First-principles data

Crystal; Space group; Theory; Remark; top zone-centre optical mode [1/cm]
CsHgScS3; Cmcm; r²SCAN+rVV10; without LO-TO splitting; 337